Simulation summary

AuIn3Ga3Ge2 (space group P-62m, No. 189) was studied in r2SCAN, where its reflectivity (450 nm) equals 81 %, its reflectivity (550 nm) equals 82 %, its reflectivity (633 nm) equals 80 % and its reflectivity (650 nm) equals 80 %.
Within r2SCAN, MgRh2B (space group Pmma) is found to have a reflectivity (450 nm) of 43 %, a reflectivity (550 nm) of 50 %, a reflectivity (633 nm) of 53 % and a reflectivity (650 nm) of 53 %.
Within r2SCAN, Y2RuRhZn (space group Imm2, No. 44) is found to have a reflectivity (450 nm) of 51 %, a reflectivity (550 nm) of 47 %, a reflectivity (633 nm) of 52 % and a reflectivity (650 nm) of 52 %.
Within r2SCAN, MgPdSi2 (space group P21/m, No. 11) is found to have a reflectivity (450 nm) of 48 %, a reflectivity (550 nm) of 49 %, a reflectivity (633 nm) of 47 % and a reflectivity (650 nm) of 46 %.